Computed values

potassium mercury selenide K2Hg5Se6 (P1) by r²SCAN+rVV10 → electron effective mass m* 0.20 m_e
ordered Mg0.75Zn0.25O (Cmmm) by r2SCAN meta-GGA → electron effective mass m* 0.34 m_e
anti-Ruddlesden-Popper Sr4Sb2O (I4/mmm) by r2SCAN meta-GGA → electron effective mass m* 0.27 m_e
cesium tin oxide Cs2Sn2O3 (I4/mmm) by r²SCAN+rVV10 → electron effective mass m* 0.86 m_e
CaGa2SiO6 (P2_1) by r2SCAN meta-GGA → electron effective mass m* 0.45 m_e
LiGe2As3 (Cc) by r²SCAN+D4 → electron effective mass m* 0.23 m_e
PbCuAsO4 (P-1) by r2SCAN meta-GGA → electron effective mass m* 0.77 m_e
brannerite-type ZnV2O6 (C2/m) by r2SCAN meta-GGA → electron effective mass m* 3.83 m_e
cubic double perovskite Cs2AgInBr6 by r²SCAN+rVV10 → electron effective mass m* 0.21 m_e
MnTe (F-43m) by r²SCAN+rVV10 → electron effective mass m* 1.33 m_e
terbium chromium selenide TbCrSe3 (Pnma) by r2SCAN meta-GGA → electron effective mass m* 1.04 m_e
strontium manganese phosphide SrMn2P2 (P-3m1) by r²SCAN+rVV10 → electron effective mass m* 0.88 m_e